Simulation summary

CoCu2 (P-3m1), +3% biaxial strain in the (0001) plane
functional: PBEsol+DMFT
largest lasting moment of a d shell in the paramagnet: 0.985 μB
largest instantaneous moment of a d shell: 1.653 μB
mass enhancement of the quasiparticles: 2.742